Computed values

The band of the symmetric C-H stretch of CH3 bonded to Si (3 modes per cell) at the reacting site before the step O-SiMe3* + AlCl3 → O-AlCl2* + SiMe3Cl (earlier: SiMe3(NMe2) binds at O-H and loses NMe2 as HNMe2) on (101) surface of α-cristobalite SiO2 with 4.9 Q³ silanols/nm² (A_cell = 1.6 nm²) was studied in r2SCAN+rVV10 (remark: such values missed their lab check in r2SCAN+rVV10), where its harmonic wavenumber (intensity-weighted mean) equals 3008 cm-1, its anharmonic wavenumber (Morse estimate) equals 2882 cm-1 and its harmonic wavenumber with D in place of H equals 2162 cm-1.